First-principles data

Q: What does GGA-PBEsol give for a sheet of GaTe (+1% uniaxial strain in its plane, at right angles to a shortest lattice vector)?
A: The electron affinity is 3.6 eV.

Q: What does PBE+D3(BJ) give for a sheet of Sn$_2$SO (both in-plane lattice constants changed by +1%) (remark: doubtful)?
A: The electron affinity is 3.4 eV.

Task: estimate the HSE06 result for a sheet of InBiPBr (+4% biaxial strain in its plane) (remark: doubtful).
Answer: electron affinity 4.9 eV

Q: What does GGA-PBE give for a sheet of Sc$_2$SeTe$_2$ (remark: doubtful)?
A: The electron affinity is 4.6 eV.

Task: estimate the r2SCAN+SOC result for a sheet of GeSnSSe3 (on the lattice of TiSnSSe3) (remark: doubtful).
Answer: electron affinity 5.7 eV

Q: What does GGA-PBE give for a sheet of ordered ZrSe$_{1.75}$S$_{0.25}$?
A: The electron affinity is 5.5 eV.

Task: estimate the GGA-PBE result for a sheet of CdTeMoO$_6$ (both in-plane lattice constants changed by +1%).
Answer: electron affinity 4.6 eV

Task: estimate the r²SCAN result for a sheet of ordered WS$_{1.5}$Se$_{0.5}$ (remark: doubtful).
Answer: electron affinity 3.7 eV

Task: estimate the WC result for a sheet of magnesium oxide (MgO).
Answer: electron affinity 1.2 eV

Q: What does HSE06@PBE give for a sheet of ordered GaSe$_{0.5}$S$_{0.5}$ (remark: doubtful)?
A: The electron affinity is 3.5 eV.

Task: estimate the LDA result for a sheet of Sb$_4$S$_3$SeTe$_2$ (+2% uniaxial strain along the shortest lattice vector) (remark: doubtful).
Answer: electron affinity 4.8 eV

Q: What does HSE06@PBE give for a sheet of molybdenum diselenide (MoSe$_2$) (both in-plane lattice constants changed by +1.5%)?
A: The electron affinity is 3.8 eV.

Q: What does GGA-PBE give for a sheet of Ge$_2$NCl?
A: The electron affinity is 4.0 eV.

Q: What does GGA-PBEsol give for a sheet of lead(II) oxide (PbO)?
A: The electron affinity is 2.1 eV.

Q: What does GGA-PBEsol give for a sheet of PbSn3O4 (remark: doubtful)?
A: The electron affinity is 2.1 eV.

Q: What does GGA-PBEsol give for a sheet of Cu$_2$MnBr$_6$?
A: The electron affinity is 5.6 eV.